Calculated properties

TASK on r²SCAN+rVV10 geometries run on wurtzite-phase Al0.67Sc0.33N(0001) layer between two platinum (111) contacts held at the same potential, thickness 16 cation planes, cation-ordered alloy (zigzag chains of the less abundant cation), fcc-Pt strained in plane to the ferroelectric, atomically sharp interfaces, monodomain (remark: not checked against measurements) finished: out-of-plane electric field in the film (negative if it opposes the polarization) = 0.9 MV/cm
PBEsol run on Al0.67Sc0.33N:La (16.7 cat%), layered hexagonal structure with the layers fixed flat, no applied stress, one SQS realization with cell contents Al24Sc16La8N48 (remark: not checked against measurements) finished: lattice constant a = 3.619 Å, lattice constant c = 4.470 Å